When a (100)-oriented surface of BiNi2LaAs (P4/nmm, tetragonal) (8.8 Å thick film) is calculated with r2SCAN (remark: doubtful: the cells may differ in a second way, such as a distortion that only some of them made, so their differences needn't come from the stated change), the D(E) averaged from about 0.2 eV below to about 0.2 eV above EF is 0.660 states/eV per atom. We ran HSE06 on NbPt3Al2 (P4/mmm) and found that its D(E) averaged from about 0.2 eV below to about 0.2 eV above EF is 0.329 states/eV per atom. When a (100)-oriented surface of Sr4Sb2N (I4/mmm, tetragonal) (5.0 Å thick film) is calculated with r2SCAN+SOC (remark: doubtful), the D(E) averaged from about 0.2 eV below to about 0.2 eV above EF is 0.983 states/eV per atom. When a (100)-oriented surface of MoTi4HfN6 (C2/m, monoclinic) (13.6 Å thick film) is calculated with HSE06, the D(E) averaged from about 0.2 eV below to about 0.2 eV above EF is 0.219 states/eV per atom.